Simulation summary

According to PET-OMat-S (machine-learned potential), Ge_P (site 2 of 4) in orthorhombic AlGa₆P₄As₃ (space group Imm2) (1 in every 8 substituted) has a substitution energy of 1.31 eV. According to DFT (r2SCAN), Hf_Mg in wurtzite MgTe (1 in every 18 substituted) has a substitution energy of 2.96 eV. At the PET-MAD-S 1.6 (machine-learned potential) level, Hg_Cd in chalcopyrite SnCdP₂ (space group I4̄2d) (1 in every 8 substituted) shows a substitution energy of 0.66 eV. At the DFT (PBEsol) level, Hf substituting for Ta in C15 TaV2 (space group Fd-3m) (1 in 8) shows a substitution energy of 0.50 eV. At the DFT (r2SCAN) level, Mg_Ga in GaNb₂C MAX phase (space group P6₃/mmc) (1 in every 8 substituted) shows a substitution energy of 1.01 eV. At the rev-vdW-DF2 level, Ir_Sn in 1T-SnSe₂ (space group P3̄m1) (1 in every 9 substituted) (remark: doubtful: it includes the strain energy of another functional's geometry) shows a substitution energy of -0.04 eV. According to DFT-LDA, Ag_Ca in orthorhombic Ti₂CaO₄ (space group Cmcm) (1 in every 6 substituted) (remark: doubtful: it includes the strain energy of another functional's geometry) has a substitution energy of 4.74 eV. At the DFT (r2SCAN) level, Cu substituting for Ti in rock-salt TiC (space group Fm-3m) (1 in 16) shows a substitution energy of 6.33 eV. According to DFT (r2SCAN), In substituting for Zr in monoclinic ZrO2 (space group P21/c) (1 in 16) has a substitution energy of 8.22 eV. According to SevenNet-l3i5 (machine-learned potential), Bi_Se (site 1 of 2) in orthorhombic Cu₃PS₂Se₂ (space group Pmn2₁) (1 in every 8 substituted) has a substitution energy of 0.71 eV. At the hybrid DFT (HSE06) level, Ni_Ir (site 1 of 3) in orthorhombic InIr₄Ca₂Ge₃ (space group C222) (1 in every 12 substituted) shows a substitution energy of 0.85 eV. At the DFT (r2SCAN) level, Sb_Si (site 5 of 5) in triclinic ordered Sn₁.₅Si₂.₅GeC₃ (space group P1) (1 in every 10 substituted) (remark: doubtful: the cells may differ in a second way, such as a distortion that only some of them made, so their differences needn't come from the stated change) shows a substitution energy of 1.08 eV. At the DFT (r2SCAN) level, Sr_K in trigonal ordered K₀.₅Na₀.₅CdSb (space group P3̄m1) (1 in every 4 substituted) shows a substitution energy of -0.51 eV. According to rMS-RPBEl, Te_Y in scheelite-type VYO₄ (1 in every 4 substituted) (remark: doubtful: it includes the strain energy of another functional's geometry) has a substitution energy of 8.82 eV. According to DFT (PBEsol), Ga_Ir in cubic IrNb₃ (space group Pm3̄n) (1 in every 8 substituted) has a substitution energy of 0.74 eV. According to BEEF-vdW, Br substituting for O (2-fold site) in ZnMoO4 (space group P2/c) (1 in 16) (remark: doubtful: it includes the strain energy of another functional's geometry) has a substitution energy of 2.29 eV. According to DFT-LDA, Ga_Sn in triclinic ordered Pb₄SnS₂.₅Se₂.₅ (space group P1̄) (1 in every 4 substituted) (remark: doubtful: it includes the strain energy of another functional's geometry) has a substitution energy of 0.41 eV. According to DFT (r2SCAN), Sb substituting for Zn (3-fold site) in CdZnSiO4 (space group Cm) (1 in 4) has a substitution energy of 2.14 eV. According to BLYP, Cr_V in L12 Co₃V (1 in every 8 substituted) (remark: doubtful: it includes the strain energy of another functional's geometry) has a substitution energy of 0.88 eV. At the vdW-DF-cx level, Ge substituting for C in HfZrCS (space group P-6m2) (1 in 8) (remark: doubtful: it includes the strain energy of another functional's geometry) shows a substitution energy of 2.84 eV. At the r2SCAN+rVV10 level, Al_B (site 3 of 4) in monoclinic NiCo₂FeB₄ (space group Pm) (1 in every 16 substituted) shows a substitution energy of 2.29 eV. According to hybrid DFT (HSE06), Li_Ta in cubic Co₂Ta (space group Fd3̄m) (1 in every 8 substituted) (remark: doubtful) has a substitution energy of -0.39 eV. According to hybrid DFT (HSE06), Pb substituting for In (6-fold site) in CsIn3 (space group F222) (1 in 18) has a substitution energy of 0.38 eV. At the DFT (r2SCAN) level, Sn_Mg in rhombohedral Al₂Ag₄Mg (space group R3̄m) (1 in every 4 substituted) shows a substitution energy of 1.52 eV.